Simulation summary

- CHCCCH on Mo(321): rev-vdW-DF2 shortest C–Mo bond length between adsorbate and surface 2.15 angstrom, longest C-H bond length in the adsorbate 1.10 angstrom, maximum C–C bond distance in the adsorbate 1.43 angstrom